| Formula | Space group | System | Method | Mean U by linear response [eV] | Mean V to the ligands by linear response [eV] | D share of the valence-band top by PBEsol+U+V [%] |
|---|---|---|---|---|---|---|
| cubic CoO | Fm-3m, no. 225 | element: Co | PBEsol+U+V | 7.05 | 0.64 | 25 |